First-principles data

According to r²SCAN, rhombohedral ZnScGaO4 (No. 160) has an electron mass (in the ab plane) of 0.36 m_e and an electron mass (along c) of 0.40 m_e.

According to r²SCAN, α-CdCrO4 has an electron mass (along b) of 1.7 m_e, an electron mass (along c) of 2.3 m_e and an electron mass (along a) of 7.6 m_e.

At the r²SCAN+rVV10 level, La2OBr3 (C2/m) shows an electron mass (at 11° from a) of 4.1 m_e, an electron mass (along b) of 4.5 m_e and an electron mass (at 11° from the normal to the ab plane) of 9.7 m_e.

At the r²SCAN level, trigonal Rb2CoAgH6 (No. 164) shows an electron mass (in the ab plane) of 1.5 m_e and an electron mass (along c) of 0.60 m_e.

At the r²SCAN level, monoclinic CsScH2As2O8 (No. 14) shows an electron mass (at 4° from a) of 0.48 m_e, an electron mass (along b) of 0.57 m_e and an electron mass (at 4° from the normal to the ab plane) of 0.69 m_e.

According to r²SCAN+rVV10, β-PtI2 (No. 14) has an electron mass (at 4° from [101]) of 0.46 m_e, an electron mass (along b) of 0.57 m_e and an electron mass (at 6° from [10−1]) of 2.7 m_e.

According to r²SCAN+rVV10, triclinic C14H16O2 (No. 2) has an electron mass (at 6° from [01−1]) of 5.4 m_e, an electron mass (at 27° from [011]) of 8.6 m_e and an electron mass (at 5° from the normal to the bc plane) of 19 m_e.

At the r²SCAN+U level, rhombohedral ZnNiFe4O8 (No. 160) shows an electron mass (in the ab plane) of 1.9 m_e and an electron mass (along c) of 9.1 m_e.